Crystal, System, Functional, Remark, Areal density of N(film)–Pt(electrode) contacts [per nm²], "Minimum d(N–Pt) across the interface (film N, electrode Pt) [angstrom]", "Average N–Pt contact length (N in the film, Pt in the electrode) [angstrom]", Areal density of Al(film)–Pt(electrode) contacts [per nm²], "Minimum d(Al–Pt) across the interface (film Al, electrode Pt) [angstrom]", "Average Al–Pt contact length (Al in the film, Pt in the electrode) [angstrom]"
wurtzite AlN(0001) film sandwiched between two Pt(111) electrodes under short-circuit boundary conditions, "8 cation planes thick, fcc Pt strained to fit the film, abrupt single-domain model, at the interface that the polarization points away from", r²SCAN+rVV10, not checked against measurements; an electrode reconstructed, 12.0, 2.16, 2.17, 28.0, 2.78, 3.00